First-principles data

an isolated neutral Mn–Y atom pair (projectile: Mn, target: Y at rest, energy: lab frame, scattering: classical, potential: repulsive part, state: lowest found) was studied in scalar-relativistic r2SCAN (remark: not checked against measurements), where its nuclear stopping cross-section Sn(E) at E = 162 eV equals 277 eV Å², its nuclear stopping cross-section Sn(E) at E = 485 eV equals 539 eV Å², its nuclear stopping cross-section Sn(E) at E = 1618 eV equals 1010 eV Å² and its nuclear stopping cross-section Sn(E) at E = 4854 eV equals 1550 eV Å².
an isolated pair of neutral Nb and Sn atoms (lowest electronic state found, classical scattering by the repulsive part of the potential, Sn striking Nb at rest, by laboratory energy) was studied in scalar-relativistic r2SCAN (remark: not checked against measurements), where its nuclear stopping cross-section Sn(E) at E = 228 eV equals 600 eV Å², its nuclear stopping cross-section Sn(E) at E = 683 eV equals 1130 eV Å², its nuclear stopping cross-section Sn(E) at E = 2278 eV equals 2090 eV Å² and its nuclear stopping cross-section Sn(E) at E = 6833 eV equals 3390 eV Å².
an isolated neutral Al–Mn atom pair (projectile: Al, target: Mn at rest, energy: lab frame, scattering: classical, potential: repulsive part, state: lowest found) was studied in scalar-relativistic r2SCAN (remark: not checked against measurements), where its nuclear stopping cross-section Sn(E) at E = 149 eV equals 196 eV Å², its nuclear stopping cross-section Sn(E) at E = 447 eV equals 341 eV Å², its nuclear stopping cross-section Sn(E) at E = 1491 eV equals 520 eV Å² and its nuclear stopping cross-section Sn(E) at E = 4473 eV equals 709 eV Å².
Within scalar-relativistic r2SCAN, an isolated neutral F–La atom pair (projectile: F, target: La at rest, energy: lab frame, scattering: classical, potential: repulsive part, state: lowest found) (remark: not checked against measurements; the basis may hold a barely bound electron too tightly) is found to have a nuclear stopping cross-section Sn(E) at E = 3410 eV of 335 eV Å².
an isolated neutral O–Na atom pair (projectile: O, target: Na at rest, energy: lab frame, scattering: classical, potential: repulsive part, state: lowest found) was studied in scalar-relativistic r2SCAN (remark: not checked against measurements), where its nuclear stopping cross-section Sn(E) at E = 170 eV equals 136 eV Å², its nuclear stopping cross-section Sn(E) at E = 509 eV equals 214 eV Å², its nuclear stopping cross-section Sn(E) at E = 1696 eV equals 311 eV Å² and its nuclear stopping cross-section Sn(E) at E = 5088 eV equals 345 eV Å².
an isolated neutral Si–Ta atom pair (projectile: Si, target: Ta at rest, energy: lab frame, scattering: classical, potential: repulsive part, state: lowest found) was studied in scalar-relativistic r2SCAN (remark: not checked against measurements), where its nuclear stopping cross-section Sn(E) at E = 116 eV equals 105 eV Å², its nuclear stopping cross-section Sn(E) at E = 347 eV equals 194 eV Å², its nuclear stopping cross-section Sn(E) at E = 1155 eV equals 333 eV Å² and its nuclear stopping cross-section Sn(E) at E = 3466 eV equals 508 eV Å².
Within scalar-relativistic r2SCAN, an isolated neutral B–Ag atom pair (projectile: B, target: Ag at rest, energy: lab frame, scattering: classical, potential: repulsive part, state: lowest found) (remark: not checked against measurements) is found to have a nuclear stopping cross-section Sn(E) at E = 110 eV of 42.9 eV Å², a nuclear stopping cross-section Sn(E) at E = 330 eV of 76.0 eV Å², a nuclear stopping cross-section Sn(E) at E = 1100 eV of 117 eV Å² and a nuclear stopping cross-section Sn(E) at E = 3301 eV of 151 eV Å².
an isolated neutral Rh–Pt atom pair (projectile: Pt, target: Rh at rest, energy: lab frame, scattering: classical, potential: repulsive part, state: lowest found) was studied in scalar-relativistic r2SCAN (remark: not checked against measurements), where its nuclear stopping cross-section Sn(E) at E = 290 eV equals 663 eV Å², its nuclear stopping cross-section Sn(E) at E = 869 eV equals 1330 eV Å², its nuclear stopping cross-section Sn(E) at E = 2896 eV equals 2660 eV Å² and its nuclear stopping cross-section Sn(E) at E = 8687 eV equals 4530 eV Å².